DFT results

Calculations on Fe(OH)2Cl·H2O (P1) with r²SCAN yield a largest atomic moment of 3.71 μB, a magnetisation of 0.00 T and a lead of parallel spins over the best other order of -105 meV per magnetic atom.
With r²SCAN, we obtain for MnOsIrGa (F-43m) a largest atomic moment of 3.33 μB, a magnetisation of 0.00 T, a size of the spin polarisation at Fermi level of 0.0 % and a lead of parallel spins over the best other order of -82 meV per magnetic atom.